{"formula": "monoclinic CoCd2Na3O6", "sg": "C2/m", "xc": "r²SCAN+U", "electron effective mass along [010] [m_e]": 4.2, "electron effective mass along the a axis [m_e]": 7.8, "out-of-plane (⊥ ab) electron effective mass m* [m_e]": 28}
{"formula": "tetragonal PdTl2F5", "sg": "P4/mmm", "xc": "r2SCAN", "effective mass of electrons in the (001) plane [m_e]": 1.4, "electron effective mass along c [m_e]": 1.2}
{"formula": "trigonal AcOHS", "sg": "P3m1", "xc": "r2SCAN", "effective mass of electrons in the (001) plane [m_e]": 0.42, "electron effective mass along c [m_e]": 0.49}
{"formula": "monoclinic AuTeI", "sg": "P21/c", "xc": "r²SCAN+rVV10", "electron effective mass along [010] [m_e]": 0.44, "electron effective mass at 3° from [10−1] [m_e]": 0.62, "electron effective mass at 4° from [101] [m_e]": 2.3}